interstitial O at the asymmetric 48.9° grain boundary (1 -4 0)/(-10 -2 7) (Σ51) in bcc Mo, site ranked 89 of 121 from the most stable by a learned potential, 0.81 solute atoms per nm² by PBEsol + Landauer transport (remark: the same calculation in r2SCAN missed its lab check on pure metals' clean boundaries) -> specific resistance added to the clean boundary's 0.024 fΩ m², specific resistance 1.01 fΩ m², mean electron reflection probability (incident from the (1 -4 0) grain) 56.9 %, mean electron reflection probability (incident from the (-10 -2 7) grain) 54.7 %, Landauer conductance per area 0.5543 ×10¹⁵ S/m²
Zn at the (11$\bar{2}$2)[1$\bar{1}$00] symmetric tilt boundary in hexagonal close-packed Ru, Ru-site substitution, solute areal density 4.23 nm⁻² by r²SCAN + Landauer transport (remark: this method missed its lab check on pure metals' clean boundaries; may not be converged) -> specific resistance added to the clean boundary's 0.235 fΩ m², specific resistance 0.627 fΩ m², mean electron reflection probability 51.3 %, Landauer conductance per area 0.8181 ×10¹⁵ S/m²
Mg at the Σ5 (310)[001] symmetric tilt grain boundary of Cu (fcc), Cu-site substitution, solute areal density 2.47 nm⁻² by PBEsol + Landauer transport (remark: the same calculation in r2SCAN missed its lab check on pure metals' clean boundaries; may not be converged) -> specific resistance added to the clean boundary's -0.001 fΩ m², specific resistance 0.150 fΩ m², mean electron reflection probability 14.7 %, Landauer conductance per area 0.9786 ×10¹⁵ S/m²